Computed values

Compound & Case & Method & Remark & Result \\
\hline
In-Ga-Zn oxide (amorphous, 1:1:2 metal atomic ratio) & O atom (bonded to 1 Ga and 2 Zn; 3.82 Å from the defect) at an O vacancy (charge +2; the missing O was bonded to 4 Zn; nearest metals Zn at 2.2 Å, Zn at 2.5 Å, Zn at 2.6 Å, Ga at 3.3 Å and Ga at 3.6 Å) & LAK on r2SCAN geometries & such values missed their lab check; a learned potential made the glass & C_Q(¹⁷O) 3.24 MHz \\
amorphous In-Ga-O with In:Ga = 3:1 & O atom (bonded to 2 In and 1 Ga at 1.87 to 2.33 Å), defect-free, melt-quenched sample 7 & LAK on r2SCAN geometries & such values missed their lab check; a learned potential made the glass & C_Q(¹⁷O) -3.25 MHz \\
amorphous In-Ga-O with In:Ga = 1:5 & O atom (bonded to 1 In and 2 Ga; 3.67 Å from the defect) at interstitial H (charge +1; as a hydroxyl; nearest metals Ga at 2.3 Å, Ga at 2.6 Å, Ga at 2.8 Å, Ga at 2.8 Å and Ga at 2.8 Å) & r2SCAN & such values missed their lab check; a learned potential made the glass; the sign means little, as η is near 1 & C_Q(¹⁷O) -4.79 MHz; electric-field-gradient (EFG) asymmetry η 0.97 \\
In-Ga-Zn oxide (amorphous, 1:3:2 metal atomic ratio) & O atom (bonded to 1 In, 1 Ga and 2 Zn; 3.71 Å from the defect) at an O vacancy holding two H (charge +2; as one H on metal and a hydroxyl; the missing O was bonded to 1 Ga and 3 Zn; nearest metals Zn at 1.8 Å, Zn at 1.9 Å, Ga at 2.2 Å, Zn at 2.9 Å and Ga at 3.3 Å) & HSE06 on r2SCAN geometries & such values missed their lab check; a learned potential made the glass & C_Q(¹⁷O) 2.44 MHz \\
amorphous In-Ga-O with In:Ga = 1:1 & O atom (bonded to 2 In and 1 Ga; 3.13 Å from the defect) at an O vacancy (charge 0; the missing O was bonded to 3 In and 1 Ga; nearest metals In at 1.6 Å, In at 2.0 Å, Ga at 2.4 Å, In at 2.4 Å and In at 3.7 Å) & HSE06 on r2SCAN geometries & such values missed their lab check; a learned potential made the glass & C_Q(¹⁷O) 4.93 MHz \\
amorphous In-Zn-O with In:Zn = 5:1 & O atom (bonded to 3 In; 2.98 Å from the defect) at an O vacancy holding two H (charge 0; as two H on metals; the missing O was bonded to 3 In; nearest metals In at 2.0 Å, In at 2.3 Å, In at 2.5 Å, Zn at 2.9 Å and In at 3.4 Å) & r2SCAN & such values missed their lab check; a learned potential made the glass & C_Q(¹⁷O) 5.72 MHz; electric-field-gradient (EFG) asymmetry η 0.63 \\
amorphous In-Zn oxide (In:Zn = 1:5) & O atom (bonded to 1 In and 3 Zn; to 4 Zn without the defect; 1.91 Å from the defect) at interstitial H (charge -1; as a hydroxyl; nearest metals Zn at 2.3 Å, Zn at 2.3 Å, Zn at 2.6 Å, In at 2.6 Å and In at 2.6 Å) & LAK on r2SCAN geometries & such values missed their lab check; a learned potential made the glass; metals trap two of the electrons, and in HSE06 such forms are almost never as stable as charge +1 & C_Q(¹⁷O) -2.19 MHz \\
In-Ga-Zn oxide (amorphous, 1:4:1 metal atomic ratio) & O atom (bonded to 3 Ga; 3.74 Å from the defect) at interstitial H (charge -1; as a hydroxyl; nearest metals Ga at 2.5 Å, In at 2.7 Å, In at 2.8 Å, In at 3.2 Å and Ga at 3.2 Å) & HSE06 on r2SCAN geometries & such values missed their lab check; a learned potential made the glass; metals trap two of the electrons, and in HSE06 such forms are almost never as stable as charge +1 & C_Q(¹⁷O) 5.19 MHz \\
amorphous Ga-Zn-O with Ga:Zn = 1:5 & O atom (bonded to 4 Zn; 3.00 Å from the defect) at an O vacancy (charge 0; the missing O was bonded to 1 Ga and 2 Zn; nearest metals Ga at 1.5 Å, Zn at 1.5 Å, Zn at 1.8 Å, Ga at 3.1 Å and Zn at 3.2 Å) & HSE06 on r2SCAN geometries & such values missed their lab check; a learned potential made the glass & C_Q(¹⁷O) -2.06 MHz \\
amorphous Ga2O3 & O atom (bonded to 3 Ga; 3.04 Å from the defect) at interstitial H (charge -1; as H on metal; nearest metals Ga at 1.6 Å, Ga at 1.8 Å, Ga at 2.8 Å, Ga at 2.8 Å and Ga at 3.0 Å) & LAK on r2SCAN geometries & such values missed their lab check; a learned potential made the glass; usually not the lowest form at this charge; includes a lasting rearrangement of the glass & C_Q(¹⁷O) 4.67 MHz \\
In-Ga-Zn oxide (amorphous, 2:3:1 metal atomic ratio) & O atom (bonded to 1 In and 2 Ga at 1.82 to 2.38 Å), defect-free, melt-quenched sample 4 & r2SCAN with semicore states & such values missed their lab check; a learned potential made the glass & C_Q(¹⁷O) 5.43 MHz \\
amorphous Ga-Zn oxide (Ga:Zn = 1:1) & O atom (bonded to 1 Ga and 3 Zn; 3.28 Å from the defect) at an O vacancy holding one H (charge -1; as H on metal; the missing O was bonded to 1 Ga and 3 Zn; nearest metals Zn at 1.7 Å, Zn at 1.9 Å, Ga at 2.2 Å, Zn at 2.6 Å and Ga at 3.2 Å) & HSE06 on r2SCAN geometries & such values missed their lab check; a learned potential made the glass; metals trap two of the electrons; the sign means little, as η is near 1 & C_Q(¹⁷O) -1.72 MHz \\
In-Ga-Zn oxide (amorphous, 3:2:1 metal atomic ratio) & O atom (bonded to 2 In and 1 Ga at 1.86 to 2.12 Å), defect-free, melt-quenched sample 7 & LAK on r2SCAN geometries & such values missed their lab check; a learned potential made the glass & C_Q(¹⁷O) 5.55 MHz \\
amorphous Ga-Zn-O with Ga:Zn = 5:1 & O atom (bonded to 3 Ga at 1.85 to 1.89 Å), defect-free, melt-quenched sample 5 & LAK on r2SCAN geometries & such values missed their lab check; a learned potential made the glass & C_Q(¹⁷O) 5.23 MHz \\
amorphous In-Ga-O with In:Ga = 2:1 & O atom (bonded to 4 In; 2.90 Å from the defect) at interstitial H (charge +1; as a hydroxyl; nearest metals In at 2.5 Å, In at 2.7 Å, In at 2.7 Å, In at 2.8 Å and In at 2.9 Å) & LAK on r2SCAN geometries & such values missed their lab check; a learned potential made the glass & C_Q(¹⁷O) 1.71 MHz \\
amorphous Ga-Zn oxide (Ga:Zn = 1:2) & O atom (bonded to 1 Ga and 3 Zn; 3.23 Å from the defect) at an O vacancy (charge 0; the missing O was bonded to 2 Ga and 1 Zn; nearest metals Zn at 1.5 Å, Ga at 1.9 Å, Ga at 2.4 Å, Zn at 3.2 Å and Zn at 3.4 Å) & HSE06 on r2SCAN geometries & such values missed their lab check; a learned potential made the glass & C_Q(¹⁷O) -2.18 MHz \\
amorphous In-Ga-Zn oxide (In:Ga:Zn = 2:1:1) & O atom (bonded to 3 In and 1 Ga; 2.71 Å from the defect) at an O vacancy (charge +2; the missing O was bonded to 3 In and 1 Zn; nearest metals In at 2.2 Å, In at 2.4 Å, In at 2.4 Å, Zn at 2.9 Å and Ga at 3.5 Å) & LAK on r2SCAN geometries & such values missed their lab check; a learned potential made the glass; includes a lasting rearrangement of the glass & C_Q(¹⁷O) 1.94 MHz \\
amorphous In-Zn-O with In:Zn = 1:2 & O atom (bonded to 4 In at 2.22 to 2.47 Å), defect-free, melt-quenched sample 7 & r2SCAN with semicore states & such values missed their lab check; a learned potential made the glass & C_Q(¹⁷O) -1.91 MHz \\
amorphous Ga-Zn-O with Ga:Zn = 2:1 & O atom (bonded to 2 Ga and 1 Zn; 3.77 Å from the defect) at interstitial H (charge -1; as a hydroxyl; nearest metals Zn at 2.3 Å, Ga at 2.4 Å, Ga at 2.5 Å, Zn at 2.6 Å and Ga at 3.3 Å) & r2SCAN & such values missed their lab check; a learned potential made the glass; it may ionize in a larger cell; metals trap two of the electrons & C_Q(¹⁷O) 5.00 MHz; electric-field-gradient (EFG) asymmetry η 0.55 \\
In-Ga-Zn oxide (amorphous, 2:1:3 metal atomic ratio) & O atom (bonded to 1 In, 1 Ga and 2 Zn; 3.01 Å from the defect) at an O vacancy holding one H (charge -1; as H on metal; the missing O was bonded to 1 In and 3 Zn; nearest metals In at 1.6 Å, Zn at 2.0 Å, Zn at 2.0 Å, Zn at 2.2 Å and Zn at 3.1 Å) & HSE06 on r2SCAN geometries & such values missed their lab check; a learned potential made the glass; it may ionize in a larger cell; metals trap two of the electrons, and in HSE06 such forms are almost never as stable as charge +1 & C_Q(¹⁷O) 2.16 MHz \\
amorphous InGaZnO4 (cooled at 3 K/ps) & O atom (bonded to 3 Ga; 2.21 Å from the defect) at an O vacancy with one H 3.7 Å away (charge -1; as H on metal; the missing O was bonded to 1 In, 1 Ga and 2 Zn; the metals nearest to the vacant site are Ga at 1.2 Å, Ga at 1.7 Å, Ga at 2.8 Å, Zn at 3.0 Å and In at 3.3 Å) & HSE06 on r2SCAN geometries & such values missed their lab check; a learned potential made the glass; it may ionize in a larger cell; metals trap two of the electrons, and in HSE06 such forms are almost never as stable as charge +1 & C_Q(¹⁷O) 6.02 MHz \\
amorphous In-Ga-O with In:Ga = 1:2 & O atom (bonded to 3 In and 1 Ga; 2.97 Å from the defect) at an O vacancy holding one H (charge -1; as H on metal; the missing O was bonded to 2 Ga; nearest metals Ga at 1.4 Å, Ga at 1.7 Å, Ga at 2.6 Å, In at 2.9 Å and In at 3.5 Å) & HSE06 on r2SCAN geometries & such values missed their lab check; a learned potential made the glass; metals trap two of the electrons, and in HSE06 such forms are almost never as stable as charge +1 & C_Q(¹⁷O) 1.54 MHz \\
In-Ga-Zn oxide (amorphous, 1:1:4 metal atomic ratio) & O atom (bonded to 2 Ga and 1 Zn; 3.04 Å from the defect) at an O vacancy with one H 3.4 Å away (charge -1; as H on metal; the missing O was bonded to 1 Ga and 2 Zn; the metals nearest to the vacant site are Zn at 1.6 Å, Zn at 1.7 Å, Zn at 2.1 Å, Zn at 2.2 Å and Zn at 3.3 Å) & LAK on r2SCAN geometries & such values missed their lab check; a learned potential made the glass; it may ionize in a larger cell; metals trap two of the electrons, and in HSE06 such forms are almost never as stable as charge +1; includes a lasting rearrangement of the glass & C_Q(¹⁷O) 4.17 MHz \\
In-Ga-Zn oxide (amorphous, 3:1:1 metal atomic ratio) & O atom (bonded to 4 In; 3.61 Å from the defect) at an O vacancy (charge +2; the missing O was bonded to 4 In; nearest metals In at 2.2 Å, In at 2.5 Å, In at 2.6 Å, In at 2.7 Å and In at 3.1 Å) & LAK on r2SCAN geometries & such values missed their lab check; a learned potential made the glass & C_Q(¹⁷O) -3.85 MHz \\
In-Ga-Zn oxide (amorphous, 1:3:6 metal atomic ratio) & O atom (neighbours Ga at 1.83 Å (which has 4 O), Zn at 1.98 Å (4 O), Zn at 2.02 Å (4 O), Zn at 2.27 Å (4 O); 2.4 Å from the defect) at interstitial H (charge -1; as H on metal; nearest metals Zn at 1.7 Å, Zn at 1.8 Å, Zn at 1.9 Å, Zn at 2.4 Å and Ga at 3.1 Å) & LAK on r2SCAN geometries & such values missed their lab check; a learned potential made the glass; usually not the lowest form at this charge; includes a lasting rearrangement of the glass; the sign means little, as η is near 1 & C_Q(¹⁷O) 3.09 MHz; electric-field-gradient (EFG) asymmetry η 0.94 \\
amorphous In-Zn-O with In:Zn = 2:1 & O atom (bonded to 3 In and 1 Zn; 3.45 Å from the defect) at interstitial H (charge +1; as a hydroxyl; nearest metals Zn at 2.4 Å, Zn at 2.5 Å, Zn at 2.5 Å, In at 2.8 Å and Zn at 2.9 Å) & HSE06 on r2SCAN geometries & such values missed their lab check; a learned potential made the glass; the sign means little, as η is near 1 & C_Q(¹⁷O) 2.93 MHz \\
In-Ga-Zn oxide (amorphous, 5:1:6 metal atomic ratio) & O atom (bonded to 1 In, 1 Ga and 2 Zn; 2.70 Å from the defect) at an O vacancy holding one H (charge +1; as H on metal; the missing O was bonded to 2 In and 2 Zn; nearest metals In at 1.8 Å, In at 2.1 Å, Zn at 2.4 Å, Zn at 2.7 Å and Zn at 2.9 Å) & r2SCAN & such values missed their lab check; a learned potential made the glass; includes a lasting rearrangement of the glass & C_Q(¹⁷O) -2.55 MHz; electric-field-gradient (EFG) asymmetry η 0.73 \\
amorphous In-Ga-Zn oxide (In:Ga:Zn = 5:1:3) & O atom (bonded to 4 In; 3.28 Å from the defect) at an O vacancy holding one H (charge +1; as H on metal; the missing O was bonded to 2 In and 2 Zn; nearest metals Zn at 1.9 Å, Zn at 2.0 Å, In at 2.2 Å, In at 2.4 Å and Ga at 3.3 Å) & HSE06 on r2SCAN geometries & such values missed their lab check; a learned potential made the glass & C_Q(¹⁷O) -3.11 MHz \\
In-Ga-Zn oxide (amorphous, 3:1:2 metal atomic ratio) & O atom (bonded to 2 In and 1 Ga; to 2 In, 1 Ga and 1 Zn without the defect; 2.37 Å from the defect) at an O vacancy (charge +2; the missing O was bonded to 2 In and 1 Zn; nearest metals Zn at 2.2 Å, In at 2.3 Å, In at 2.4 Å, Zn at 2.7 Å and In at 3.0 Å) & LAK on r2SCAN geometries & such values missed their lab check; a learned potential made the glass; includes a lasting rearrangement of the glass & C_Q(¹⁷O) 6.24 MHz \\
non-crystalline In$_2$O$_3$ & O atom (bonded to 4 In; 2.94 Å from the defect) at interstitial H (charge +1; as a hydroxyl; nearest metals In at 2.5 Å, In at 2.6 Å, In at 2.6 Å, In at 3.0 Å and In at 3.4 Å) & r2SCAN & such values missed their lab check; a learned potential made the glass & C_Q(¹⁷O) -2.05 MHz; electric-field-gradient (EFG) asymmetry η 0.38 \\
In-Ga-Zn oxide (amorphous, 10:1:1 metal atomic ratio) & O atom (bonded to 2 In and 1 Ga at 1.83 to 2.20 Å), defect-free, melt-quenched sample 5 & LAK on r2SCAN geometries & such values missed their lab check; a learned potential made the glass & C_Q(¹⁷O) 3.97 MHz \\
amorphous In-Ga-Zn oxide (In:Ga:Zn = 1:2:1) & O atom (bonded to 1 In and 2 Ga; 3.10 Å from the defect) at an O vacancy with one H 3.3 Å away (charge -1; as H on metal; the missing O was bonded to 2 Ga and 1 Zn; the metals nearest to the vacant site are In at 1.5 Å, Ga at 1.8 Å, Zn at 2.1 Å, In at 3.2 Å and Ga at 3.3 Å) & r2SCAN & such values missed their lab check; a learned potential made the glass; metals trap two of the electrons, and in HSE06 such forms are almost never as stable as charge +1 & C_Q(¹⁷O) 4.45 MHz; electric-field-gradient (EFG) asymmetry η 0.37 \\